{"formula": "AlEt3 adsorbed on amorphous SiO2 with 4.1 Si-CH3 per nm²", "case": "coverage 0.69 × 10¹⁴ cm⁻², molecular state", "xc": "r2SCAN+rVV10", "remark": "not checked against measurements; one small patch, and a learned potential made the glass; counts from the monomer, though the vapour can be largely dimers; at best metastable, as a reacted form is lower in r2SCAN+rVV10", "adsorption energy (negative if bound) [eV]": -0.99}
{"formula": "O2 on fluorinated α-Al2O3(0001) with 15.3 bridging F/nm²", "case": "coverage 0.73 × 10¹⁴ cm⁻², molecular state", "xc": "ωB97M-V//r2SCAN+rVV10", "remark": "not checked against measurements", "adsorption energy (negative if bound) [eV]": -0.10}
{"formula": "PH3 adsorbate on a bare silicon (100) substrate, p(2×2) buckled-dimer surface", "case": "coverage 0.85 × 10¹⁴ cm⁻², molecular state", "xc": "rev-vdW-DF2//r2SCAN+rVV10", "remark": "the same calculation in r2SCAN+rVV10 missed its lab check", "adsorption energy (negative if bound) [eV]": -1.13}
{"formula": "AlMe2Cl adsorbed on hydroxylated monoclinic HfO2(001), with 7.6 bridging OH per nm²", "case": "coverage 0.95 × 10¹⁴ cm⁻², molecular state", "xc": "r2SCAN+rVV10", "remark": "not checked against measurements; counts from the monomer, though the vapour can be largely dimers", "adsorption energy (negative if bound) [eV]": -2.28}